At the DFT (r2SCAN) level, Sr3UN4 in Fmm2 shows a total magnetic moment per atom of 0.0 Bohr magnetons per atom.
At the r²SCAN+rVV10 level, Na7Au3O2 in I4/mmm shows a total magnetic moment per atom of 0.0 Bohr magnetons per atom.
At the DFT (r2SCAN) level, Al$_{4}$O$_{2}$(BO$_{4}$)(BO$_{3}$) in Cmc2$_{1}$, no. 36 shows a total magnetic moment per atom of 0.0 Bohr magnetons per atom.
At the hybrid DFT (HSE06) level, CaIn2O4 in Cm shows a total magnetic moment per atom of 0.0 Bohr magnetons per atom.